a Σ = 5 (310) copper grain boundary with sulfur segregated to the tight substitutional site was studied in LDA (CP2K, on a learned potential's structure), where its RA equals 0.726 fΩ m².

the boron dopant replacing silicon at site 1 of atomic plane 3 (coordinated by 4 Si) at the interface between silicon and amorphous Ni0.50Si0.50, sample 4 was studied in a tunnelling model on HSE06 + SOC, where its base-10 logarithm of the contact resistivity in Ω·cm² equals -9.43.

Within HSE06 (CP2K, on relaxed structures, arrangements: 3, auxiliary basis: admm-tz2p, mesh basis: TZV2P), Si migration along the Si⁰-Si²⁺-NH path (NH replacing O) at the Si(001)/SiO2 interface (model A, entry 19, Si-Si bond length 2.35 Å, Si-O-Si bond angle 139°) is found to have an energy after the jump minus energy before of -0.740 eV.

the Se-doped Si0.5Ge0.5/a-Ti0.50(Si,Ge)0.50 junction (wide sample 5, dopant on Si site 4 in layer 5, 4 neighboring Si) was studied in DFT-r2SCAN, where its dopant-induced volume change ΔV equals 6.29 Å3, its residual energy after dopant removal equals 0.00034 eV and its absolute residual ΔV after dopant removal equals 0.044 Å3.

Within DFT-r2SCAN, the arsenic dopant replacing silicon at site 1 of atomic plane 2 (coordinated by 4 Si) at the interface between silicon and amorphous Ti0.50Si0.50, sample 14 is found to have a dopant-induced volume change ΔV of 2.49 Å3, a residual energy after dopant removal of 0.00060 eV and an absolute residual ΔV after dopant removal of 0.013 Å3.

gallium diffusion via Si⁰-Si³⁺-O in the rough Si(001)/SiO2 interface model (entry 1, d(Si-Si) = 2.35 Å, ∠Si-O-Si = 115°) with a net charge of +1 was studied in DFT-HSE06, where its activation energy for migration equals 1.27 eV.

Within BEEF-vdW (VASP), O2/Ti(0001) (clean surface) is found to have an O2 dissociation barrier of 0.00 eV, a dissociative ΔE_ads of O2 of -11.56 eV and a work function prior to adsorption of O2 of 4.55 eV.

Within HSE06 (VASP, on relaxed structures, hybrid on mesh: True), Si migration along O-Si⁴⁺-O at the Si(111)/SiO2 interface (model A, around site 12, Si-O-Si angles 133° and 130°) is found to have an activation energy for migration of 0.0300 eV.

Within r²SCAN (our DFT code, on a learned potential's structure, mesh ang: 32), a Σ5(210) grain boundary in Mo with S at interstitial site 2 and a vacancy at the loose site is found to have an energy of segregation per defect of -3.07 eV.

the Ga-on-Si substitution with 1 Ti, 2 Ge and 2 Si neighbours at the a-Ti0.33(Si,Ge)0.67-on-Si0.5Ge0.5 contact (layer 1, site 2, sample 2) was studied in HSE06 + SOC, where its segregation energy with respect to a bulk site equals -0.53 eV and its change in electron Schottky barrier height equals 0.120 eV.

Within kinetic Monte Carlo on the mean of r²SCAN and BEEF-vdW, the oxygen adlayer formed by exposing Pt(111) to 1 langmuirs of O2 at 400 K (remark: a saddle wasn't confirmed) is found to have an O_ads coverage of 0.00 ML.

Within the mean of r²SCAN and BEEF-vdW, oxygen on a monolayer of Cu on Cu on Ni(111) at +3% strain is found to have an energy of adsorption of oxygen at 1/4 ML surface coverage of -1.60 eV, an E_ads(O) from 1/4 to 1/2 ML of -0.22 eV, an O adsorption energy (θ = 1/2 → 1 ML) of 1.19 eV and a surface–subsurface layer swap energy with adsorbed O of 0.00 eV atom⁻¹.

the C-decorated Cu Σ9(114) grain boundary (GB variant 2, interstitial site 1 plus the roomy substitutional site) was studied in r²SCAN (our DFT code, on a learned potential's structure), where its RA equals 0.476 fΩ m².

Within kinetic Monte Carlo on the mean of r²SCAN and BEEF-vdW, oxygen on a monolayer of Ru on Pt(111), after 3 L of O2 at 350 K is found to have an O_ads coverage of 0.29 ML.

Within DFT-r2SCAN, sample 2 of the junction between Si0.5Ge0.5 and amorphous Ti0.33(Si,Ge)0.67 with As in place of Ge (atomic layer 1, site 4, first coordination shell: 2 Ti, 2 Ge, 1 Si) is found to have a dopant-induced volume change ΔV of 1.07 Å3, a residual energy after dopant removal of -7e-05 eV and an absolute residual ΔV after dopant removal of 0.11 Å3.

Within LDA (SIESTA, on a learned potential's structure, single-ζ), a (10-12) grain boundary in ruthenium doped substitutionally with oxygen at the site of large local atomic volume is found to have a RA of 0.603 fΩ m².

Within r²SCAN (VASP, on a learned potential's structure, cutoff ev: 450, mesh ang: 32, semicore: True), a (10-13) grain boundary in Ru with C in hole 1 and O in hole 2 is found to have an energy of segregation per defect of -0.81 eV and a grain boundary formation energy of -0.35 J/m2.

Within r²SCAN (our DFT code, on a learned potential's structure, cutoff ev: 500, lead ang: 30, mesh ang: 28, transmission mesh ang: 130), a (10-12) GB in Ru with interstitial O at site 1 and with C and S substituting for Ru at the expanded and compressed sites, respectively is found to have a RA of 1.073 fΩ m².

Within HSE06 (our DFT code, on a learned potential's structure, mesh ang: 24), a Σ11(113) grain boundary in rhodium with boron replacing the host atom at the small-volume site is found to have an energy of segregation per defect of -0.34 eV and a grain boundary formation energy of 0.13 J/m2.

the Al_Si defect at film site 1 of Si/a-Ti0.50Si0.50 interface sample 6 (coordination environment: 2 Ti, 4 Si) was studied in DFT-r2SCAN, where its dopant-induced volume change ΔV equals 3.25 Å3, its residual energy after dopant removal equals 0.00073 eV and its absolute residual ΔV after dopant removal equals 0.15 Å3.

Within HSE06 + SOC, In in place of Ge in the film of an a-Ti0.50(Si,Ge)0.50-on-Si0.5Ge0.5 contact (site 17 of wide sample 3, coordination 5 Ti + 1 Ge + 3 Si) is found to have a segregation energy with respect to a bulk site of -0.04 eV and a change in electron Schottky barrier height of 0.016 eV.

the B hop along Si²⁺-O-Si³⁺ at Si(001)/SiO2 (interface model B, across site 19, ∠Si-O-Si = 148°, ε = +3.6%) was studied in PET-MAD (a learned potential), where its energy after the jump minus energy before equals 0.850 eV.

Within r²SCAN (VASP, relaxed, force limit: 0.01), P replacing Si in atomic plane 1 of the interface between amorphous Ti0.50Si0.50 and Si (site 6, coordinated to 4 Ti and 3 Si, wide sample 4) is found to have a segregation energy with respect to a bulk site of -0.82 eV, a change in electron Schottky barrier height of 0.005 eV and a dopant-induced volume change ΔV of 0.801 Å3.

Within the mean of r²SCAN and BEEF-vdW, the oxygen adlayer formed by exposing Ru(0001) to 1.5 langmuirs of O2 at 200 K is found to have a differential E_ads(O) at final coverage of -2.26 eV and an average adsorption energy E_ads per oxygen adatom of -2.57 eV.